Simulation summary

MnCo2Sn in P4/mmm, Ge substituting for Sn, 25% Ge
functional: r2SCAN meta-GGA
D(E) averaged from about 0.4 eV below to about 0.4 eV above EF: 0.615 states/eV per atom
degree of spin polarisation around EF: 3.41 %
net spin magnetization integrated over the cell: 20.22 Bohr magnetons
maximum atom-resolved spin moment: 3.367 Bohr magnetons

Ba3Pt7Sn2 in C2/m, no. 12, neutral vacant Sn site (Va_Sn), 36-atom cell
functional: DFT (PBEsol)
D(E) averaged from about 0.4 eV below to about 0.4 eV above EF: 0.447 states/eV per atom

KReBr6 in R-3, no. 148, Ru at the Re position (Ru_Re), 1 in 4
functional: BLYP
remark: doubtful
D(E) averaged from about 0.4 eV below to about 0.4 eV above EF: 0.571 states/eV per atom
net spin magnetization integrated over the cell: 7.904 Bohr magnetons
maximum atom-resolved spin moment: 1.511 Bohr magnetons

AgZn2MnS4 in I-42m
functional: TM
D(E) averaged from about 0.4 eV below to about 0.4 eV above EF: 0.279 states/eV per atom
degree of spin polarisation around EF: 99.22 %
maximum atom-resolved spin moment: 3.731 Bohr magnetons

Y3Pd2Si3 in P21/m, no. 11, Hf at the Y position (Hf_Y) (15-fold site), 1 in 12
functional: r2SCAN meta-GGA
D(E) averaged from about 0.4 eV below to about 0.4 eV above EF: 0.416 states/eV per atom

Ba3Mn2CoO9 in R3m, no. 160, neutral antisite Co on the Mn sublattice (Co_Mn) (site 2 of 2), 30-atom cell
functional: r2SCAN meta-GGA
remark: doubtful: the run may have ended in a false, metastable or unconverged electronic or spin state
D(E) averaged from about 0.4 eV below to about 0.4 eV above EF: 0.279 states/eV per atom
degree of spin polarisation around EF: -49.80 %

Mg7In in Fm-3m, Pb substituting for In, 1 in 8
functional: DFT-LDA
D(E) averaged from about 0.4 eV below to about 0.4 eV above EF: 0.424 states/eV per atom

Nb2Cr3Al in R-3m
functional: SCAN
D(E) averaged from about 0.4 eV below to about 0.4 eV above EF: 0.593 states/eV per atom

Sr3TaGa2O9 in P-3m1, no. 164
functional: DFT-LDA
D(E) averaged from about 0.4 eV below to about 0.4 eV above EF: 0.422 states/eV per atom

Ca2Cu4SiAs3 in P-4m2, no. 115
functional: DFT (PBEsol)
D(E) averaged from about 0.4 eV below to about 0.4 eV above EF: 0.275 states/eV per atom

PdAu7 in Fm-3m, no. 225, neutral interstitial Pd (Pd_i), 32-atom cell
functional: DFT (PBEsol)
D(E) averaged from about 0.4 eV below to about 0.4 eV above EF: 0.320 states/eV per atom

Sc4CSe3 in Cmmm, no. 65
functional: r2SCAN meta-GGA
D(E) averaged from about 0.4 eV below to about 0.4 eV above EF: 0.349 states/eV per atom

Ge3Si4C3 in Cm
functional: LAK
D(E) averaged from about 0.4 eV below to about 0.4 eV above EF: 0.081 states/eV per atom

Ta4NbVN6 in P-6, no. 174, neutral vacant Ta site (Va_Ta) (site 1 of 3), 36-atom cell
functional: DFT (PBEsol)
D(E) averaged from about 0.4 eV below to about 0.4 eV above EF: 0.247 states/eV per atom

Pt3Se4 in I41/amd, no. 141, Sb at the Pt position (Sb_Pt) (6-fold site), 1 in 12
functional: DFT (PBEsol)
D(E) averaged from about 0.4 eV below to about 0.4 eV above EF: 0.388 states/eV per atom

Mg3Sc4Se8 in C2/m, no. 12, Mn at the Mg position (Mn_Mg) (site 1 of 2), 1 in 6
functional: DFT (PBEsol)
D(E) averaged from about 0.4 eV below to about 0.4 eV above EF: 0.325 states/eV per atom
degree of spin polarisation around EF: -6.12 %
net spin magnetization integrated over the cell: 4.546 Bohr magnetons
maximum atom-resolved spin moment: 4.155 Bohr magnetons

Ba6Ag5Ga in C2/m, no. 12
functional: DFT (PBEsol)
D(E) averaged from about 0.4 eV below to about 0.4 eV above EF: 0.776 states/eV per atom

L12 Pt3In
functional: r2SCAN meta-GGA
D(E) averaged from about 0.4 eV below to about 0.4 eV above EF: 0.658 states/eV per atom

Sc2Rh3Ga in P-3m1
functional: DFT (PBEsol)
D(E) averaged from about 0.4 eV below to about 0.4 eV above EF: 0.304 states/eV per atom

Hf2TiPd2Ni2Sb4 in P1, no. 1, Ag at the Ni position (Ag_Ni) (site 1 of 2), 1 in 6
functional: HSE06 hybrid DFT
D(E) averaged from about 0.4 eV below to about 0.4 eV above EF: 0.262 states/eV per atom

KLaFe2O6 in P4/mmm, no. 123, neutral vacant O site (Va_O) (site 2 of 3), 40-atom cell
functional: DFT (PBEsol)
D(E) averaged from about 0.4 eV below to about 0.4 eV above EF: 0.350 states/eV per atom
degree of spin polarisation around EF: -39.97 %
net spin magnetization integrated over the cell: 25.06 Bohr magnetons
maximum atom-resolved spin moment: 2.522 Bohr magnetons

Heusler ScNi2Ga
functional: WC
D(E) averaged from about 0.4 eV below to about 0.4 eV above EF: 0.655 states/eV per atom

La2Cr2CSi2 in I4/mmm, no. 139, Sb at the Si position (Sb_Si), 25% Sb
functional: vdW-DF-cx
D(E) averaged from about 0.4 eV below to about 0.4 eV above EF: 0.955 states/eV per atom

Ni5SiS2 in I4/mmm
functional: r²SCAN+D3(BJ)
D(E) averaged from about 0.4 eV below to about 0.4 eV above EF: 0.547 states/eV per atom

SrMg4Ag2 in P42/mnm, no. 136
functional: HSE12s
D(E) averaged from about 0.4 eV below to about 0.4 eV above EF: 0.366 states/eV per atom

Co10CuNi in Cm, no. 8
functional: r2SCAN meta-GGA
D(E) averaged from about 0.4 eV below to about 0.4 eV above EF: 0.825 states/eV per atom
degree of spin polarisation around EF: -69.04 %
maximum atom-resolved spin moment: 1.860 Bohr magnetons
ΔE_mix vs. Amm2 Co5Ni and Amm2 Co5Cu: 9.063 meV per atom

Sc8C2N3 in C2/m, no. 12
functional: HSE06 hybrid DFT
remark: doubtful: the average over energy may be far from the value at the Fermi level itself, and can even change the other way
D(E) averaged from about 0.4 eV below to about 0.4 eV above EF: 0.279 states/eV per atom

Zr4P3O in Cmmm
functional: GAM
D(E) averaged from about 0.4 eV below to about 0.4 eV above EF: 0.551 states/eV per atom

La6RhZn2 in P-62m, no. 189, neutral interstitial Rh (Rh_i), 27-atom cell
functional: TM
D(E) averaged from about 0.4 eV below to about 0.4 eV above EF: 1.182 states/eV per atom

La2AuAl7 in P4mm, no. 99, neutral vacant La site (Va_La) (next to 16 Al), 40-atom cell
functional: r2SCAN meta-GGA
D(E) averaged from about 0.4 eV below to about 0.4 eV above EF: 0.301 states/eV per atom

Ti6NbMoC4 in R3m, no. 160
functional: r2SCAN meta-GGA
D(E) averaged from about 0.4 eV below to about 0.4 eV above EF: 0.684 states/eV per atom

ZrPtAl in P-62c, no. 190
functional: HISS
remark: doubtful: the average over energy may be far from the value at the Fermi level itself, and can even change the other way
D(E) averaged from about 0.4 eV below to about 0.4 eV above EF: 0.282 states/eV per atom